First-principles data

| Crystal | Space group | Theory | Result |
|---|---|---|---|
| AlGaCu₂ | #59 | r²SCAN | colour CIELAB (L*) 88; colour CIELAB (a*) -1; colour CIELAB (b*) -2; colour CIELAB (C*) 2 |
| Mn₅Sc₂B₄ | #69 | r²SCAN | resistivity times mean free path along worst axis 30.3 ×10⁻¹⁶ Ω m²; spin polarisation of current 11 % |
| Al₂Te₄O₁₁ | #14 | r²SCAN | distance to the next valence band 0.00 eV |
| LuSF | #166 | HSE06 | calculated band gap 3.37 eV |
| PtYSr₂O₆ | #225 | r²SCAN | nearest neighbours (Pt–O) 1.95 Å; nearest neighbours (Y–O) 2.17 Å; nearest neighbours (Sr–O) 2.91 Å |
| Ca₂Al₂SnSi₆O₁₈(OH)₂·2H₂O | #14 | r²SCAN | electron density of states mass 0.55 m_e; effective density of conduction states at 300 K 1e+19 per cm³; distance to the next conduction band 0.37 eV; hole mass 4.4 m_e; hole density of states mass 6.1 m_e; effective density of valence states at 300 K 3.8e+20 per cm³ |
| AuCeRbS₃ | #63 | HSE06 | calculated least direct gap 1.91 eV; calculated band gap with spin-orbit coupling 1.60 eV; calculated least direct gap with spin-orbit coupling 1.73 eV |
| CdHgTe₂ | #8 | r²SCAN+rVV10 | gap slope with pressure 64.8 meV/GPa; calculated gap slope with log volume -2.78 eV; calculated least direct gap slope with log volume -2.78 eV; hydrostatic bulk modulus 43.0 GPa |
| MnF₃ | #15 | r²SCAN+U | mean spins with what they induce (Mn) 4 μB |
| NiLaGeSi | #63 | r²SCAN | electrons per atom (filled shells, La 5d) 2.3; band centre from the Fermi level (filled shells, La 5d) -2.79 eV; electrons per atom (filled shells, La 4f) 0.2; band centre from the Fermi level (filled shells, La 4f) -1.87 eV; electrons per atom (filled shells, Ni 3d) 8.9; band centre from the Fermi level (filled shells, Ni 3d) -2.32 eV |
| Ga₆Mg₅Sc | #71 | r²SCAN | mean Bader charge (Sc) 1.37 e; mean Bader charge (Mg) 1.52 e; mean Bader charge (Ga) -1.49 e |
| MoBaF₅ | #19 | r²SCAN+U shifted to the HSE06 gap | refractive index at long wavelengths 1.64; electronic permittivity 2.68; refractive index at 589 nm 1.65; birefringence at long wavelengths 0.016; birefringence at 589 nm 0.016; Abbe number 60 |